DFT results

formula; space group; theory; result
Ba2FeO4; P21/c; r²SCAN+U; "K/G 2.15; longitudinal speed of sound 4.39 km s⁻¹; v_t 2.35 km s⁻¹; Debye velocity 2.62 km s⁻¹; θ_D 304 K; minimum phonon thermal conductivity 0.76 W/(m K)"
Nb2PtTe6; C2/m, monoclinic; r²SCAN+rVV10; "⟨V_Bader⟩(Pt) 23.2 Å3; ⟨V_Bader⟩(Nb) 15.0 Å3; ⟨V_Bader⟩(Te) 32.1 Å3"
Sn2WO5; P2_1/c, monoclinic; r²SCAN+rVV10; C46 -0.2 GPa
Rh4AuZn5; P4/mmm; DFT-r2SCAN; "electron occupation of the 4d subshell per rhodium atom 8.7; normalized first moment of the occupied Rh 4d projected density of states about E_F -2.02 eV; electron occupation of the 5d subshell per gold atom 9.8; normalized first moment of the occupied Au 5d projected density of states about E_F -5.15 eV; electron occupation of the 3d subshell per zinc atom 10; normalized first moment of the occupied Zn 3d projected density of states about E_F -6.93 eV"
Hf2Zn2Ga; Cmmm; DFT-r2SCAN; "lightness in the CIE L*a*b* color space 76; color coordinate a* 2; CIE b* 2; CIELAB chroma C* 3"
Ba4Sn3O10; Cmce, orthorhombic; DFT-r2SCAN; "K/G 2.34; longitudinal speed of sound 4.70 km s⁻¹; v_t 2.45 km s⁻¹; Debye velocity 2.74 km s⁻¹; θ_D 322 K; minimum phonon thermal conductivity 0.83 W/(m K)"
lead thiocyanate; C2/c, monoclinic; r²SCAN+rVV10; "electron occupation of the 6s subshell per lead atom 1.9; VBM-referenced center of mass of the occupied Pb 6s partial DOS -6.32 eV; electron occupation of the 6p subshell per lead atom 1.1; VBM-referenced center of mass of the occupied Pb 6p partial DOS -4.06 eV; electron occupation of the 2p subshell per carbon atom 2.1; VBM-referenced center of mass of the occupied C 2p partial DOS -4.29 eV"
CaMgRu2Ge2; P4mm; DFT-r2SCAN; "real part of the dielectric constant at a wavelength of 633 nm 3.7; imaginary dielectric function ε_2(633 nm) 17"